DFT results

When CuFeGaO$_{4}$ [C2/c] is calculated with r2SCAN, the energy of formation is -1.49 eV per atom. When YAcO₂Cl₂ [Ima2, #46] is calculated with r2SCAN, the net moment is 0.00 μB per atom. When RaReO₃ [Pm3̄m, #221] is calculated with r²SCAN linear response, Monte Carlo, the Néel temperature by linear response is 1105 K. When SmAgSb$_{2}$ [P4/nmm] is calculated with r2SCAN, the volume is 25.3 Å³ per atom. We ran HSEsol on KMgP [P4/nmm] and found that its calculated least direct gap is 2.58 eV, its density is 2.14 g/cm³ and its energy above competing phases is -170 meV/atom. When CuHgSbSe$_{2}$S [Cmc2$_{1}$] is calculated with HSE06, the calculated band gap is 1.23 eV. We ran r2SCAN on Li$_{2}$SrSiO$_{4}$ [I-42m] and found that its net moment is 0.00 μB per atom. We ran r2SCAN on LiLuO$_{2}$ [R-3m] and found that its density is 7.72 g/cm³ and its cohesive energy is 6.00 eV/atom.